First-principles data

* bare alpha-Al$_{2}$O$_{3}$ (0001), C atom (in CH3In; bonded to 3 H and In) of reacted InMe3 (split into CH3In (on O) and 2 × CH3 (on Al)), coverage 0.73 per nm²: r²SCAN ΔSCF on r²SCAN+rVV10 geometries (remark: its lab check passed, but had no case like this; other products may be lower) binding energy E$_{b}$ of the carbon 1s level with respect to the vacuum level of the surface without adsorbates (calibrated to one measured line) 289.21 eV
* hydroxylated monoclinic HfO$_{2}$(-111) surface (2.3 terminal OH/nm², 2.3 bridging OH/nm²), C atom (in C6H17HfN2; bonded to 3 H and C; one of 2 alike) of the adsorbed product of the step O-Hf(NEtMe)3* → O-HfH(NEtMe)2* + MeN=CHMe (earlier: Hf(NEtMe)4 binds at O-H and loses NEtMe as HNEtMe), coverage 0.76 per nm²: r²SCAN ΔSCF on r²SCAN+rVV10 geometries (remark: its lab check passed, but had no case like this; the product may have lower forms) binding energy E$_{b}$ of the carbon 1s level with respect to the vacuum level of the surface without adsorbates (calibrated to one measured line) 289.98 eV
* Ir(111), with a quarter layer of O in fcc hollows (2×2), C atom (bonded to 3 H and Si; one of 3 alike) of intact adsorbed SiMe3(OMe), coverage 0.98 per nm²: PBEsol ΔSCF on r²SCAN+rVV10 geometries (remark: its lab check passed, but had no case like this; a bond of the surface opens; the hole is probably overscreened in this small cell) C 1s core-level binding energy (CLBE, Fermi-level reference, aligned to one measured peak) 284.41 eV
* dimerized Si(100) (2×1) with a monolayer of F, one on each dimer atom, C atom (in C2H6Ga; bonded to 3 H and Ga; one of 2 alike) of reacted GaMe3 (split into C2H6Ga (on Si) and CH3 (on Si)), coverage 0.85 per nm²: r²SCAN ΔSCF on r²SCAN+rVV10 geometries (remark: its lab check passed, but had no case like this; other products may be lower) binding energy E$_{b}$ of the carbon 1s level with respect to the vacuum level of the surface without adsorbates (calibrated to one measured line) 289.31 eV